* B2 nickel monoaluminide (110) (Pm-3m, No. 221): r2SCAN meta-GGA r²SCAN adsorption energy of F -0.907 eV
* LaTa2Ge2 (001) (I4/mmm, No. 139): r2SCAN meta-GGA r²SCAN adsorption energy of F -2.209 eV